1. half-Heusler TaRhSn: GGA-PBEsol volume 19 Å³/atom
2. BaCa4Zn (P4/mmm): r²SCAN volume 39 Å³/atom
3. RhRu3 (#194): GGA-PBEsol volume 13 Å³/atom
4. ScPt2Zn3 (#191): PET-MAD-S 1.6 (machine-learned potential) volume 16 Å³/atom